| Compound | System | Functional | Remark | Result |
|---|---|---|---|---|
| a-InZnO (In:Zn = 2:1) | O atom (of a hydroxyl; neighbours Zn at 2.12 Å (which has 4 O), In at 2.17 Å (6 O), In at 2.30 Å (6 O); H at 0.979 Å; 0.98 Å from the defect) at interstitial H (charge -1; as a hydroxyl; nearest metals Zn at 2.5 Å, In at 2.5 Å, Zn at 2.5 Å, In at 2.9 Å and Zn at 3.1 Å) | HSE06 on r2SCAN geometries | such values missed their lab check; a learned potential made the glass; it may ionize in a larger cell; metals trap two of the electrons, and in HSE06 such forms are almost never as stable as charge +1 | ¹⁷O quadrupole coupling C_Q (eQV_zz/h) -5.29 MHz; electric-field-gradient (EFG) asymmetry η 0.74 |
| amorphous In-Ga-Zn oxide (In:Ga:Zn = 3:2:1) | O atom (bonded to 3 In; 2.89 Å from the defect) at an O vacancy with two H 2.1 and 4.1 Å away (charge +2; as one H on metal and a hydroxyl; the missing O was bonded to 1 In and 2 Ga; the metals nearest to the vacant site are Ga at 2.4 Å, In at 2.5 Å, Ga at 2.6 Å, In at 3.2 Å and In at 3.3 Å) | HSE06 on r2SCAN geometries | such values missed their lab check; a learned potential made the glass | ¹⁷O quadrupole coupling C_Q (eQV_zz/h) 4.94 MHz |
| a-InZnO (In:Zn = 5:1) | O atom (bonded to 4 In; 3.35 Å from the defect) at interstitial H (charge -1; as H on metal; nearest metals In at 1.9 Å, In at 1.9 Å, In at 3.2 Å, In at 3.2 Å and In at 3.5 Å) | r2SCAN | such values missed their lab check; a learned potential made the glass; usually not the lowest form at this charge; includes a lasting rearrangement of the glass | ¹⁷O quadrupole coupling C_Q (eQV_zz/h) 4.15 MHz; electric-field-gradient (EFG) asymmetry η 0.80 |
| a-GaZnO (Ga:Zn = 1:1) | O atom (bonded to 2 Ga and 1 Zn; 2.73 Å from the defect) at interstitial H (charge +1; as a hydroxyl; nearest metals Zn at 2.4 Å, Ga at 2.4 Å, Zn at 2.4 Å, Ga at 2.6 Å and Zn at 3.0 Å) | LAK on r2SCAN geometries | such values missed their lab check; a learned potential made the glass; the sign means little, as η is near 1 | ¹⁷O quadrupole coupling C_Q (eQV_zz/h) -4.56 MHz |